## MgCdGe2P3As (space group P1)
B1WC results
calculated minimum vertical band gap: 1.898 eV

## wurtzite ZnSe, +1% biaxial strain in the (11-20) plane
DFT-HSE06 results
calculated band-gap energy: 2.34 eV
experiment: unstrained ZnSe (wurtzite, P63mc): band gap = 2.8 eV (300 K, direct)

## SrNiSn2Ge (space group I4mm, No. 107)
DFT-r2SCAN results
V/N: 22.6 Å3/atom

## ScGaAlN3 (space group Imm2, No. 44)
DFT-r2SCAN results
hole eff. mass (directional harmonic avg.): 0.517 m0

## Nb2SnS2Se4 (space group P3m1, No. 156)
rVV10 results
V/N: 23.1 Å3/atom

## γ-LiBO2
DFT-PBEsol results
highest Γ-point phonon frequency of the simulation cell: 958.6 cm-1

## CaPt3B2 (space group P6/mmm)
DFT-HSE06 results
calculated band-gap energy: 0.00 eV

## Pt3SSe2Te3 (space group P3m1)
rVV10 results
bulk modulus K: 54 GPa

## KInC2O6 (space group R-3), +0.8% biaxial strain in the (0001) plane
PET-MAD-S 1.6 (machine-learned potential) results
strain energy per atom: 0.598 meV atom⁻¹
average in-plane stress (σxx + σyy)/2 (tensile > 0): 0.902 GPa

## CdBe4S2Se3 (space group Imm2, No. 44)
HSE12s+SOC results
calculated band-gap energy: 3.08 eV

## Mg4SSe3 (space group Pm-3m, No. 221)
PBEsol on HSE06 bands + SOC results
direction-averaged μe at 300 K: 120.8 cm²/(V s)
μe along the stress axis at 300 K: 120.8 cm²/(V s)
average μe perpendicular to the stress direction at T = 300 K: 120.8 cm²/(V s)

## ZnSbAs2 (space group Cm, No. 8)
DFT-PBEsol results
bulk resistivity at room temperature: 30.5 μΩ-cm